DFT results

CsIrSe2 (space group R-3m, rhombohedral)
functional: DFT-r2SCAN
density: 7.86 g cm⁻³
E_hull (compound itself excluded from the hull): 22 meV atom⁻¹
E_coh per atom: 3.94 eV atom⁻¹

Gd2P4Y3 (space group C2/m, monoclinic)
functional: DFT-PBE
density: 5.19 g cm⁻³
E_hull (compound itself excluded from the hull): 0 meV atom⁻¹
E_coh per atom: 5.23 eV atom⁻¹
electronic DOS g(E_F): 0.37 per eV per atom